Computed values

DFT (PBEsol) predicts that monoclinic ordered Cs₂Sn₀.₅Ge₀.₅I₅.₅Cl₀.₅ (space group Cm, monoclinic) has a ΔH_mix relative to Cs₄SnGeCl₁₂ (R-3m) and Cs₄SnGeI₁₂ (R-3m) of 5.752 meV per atom.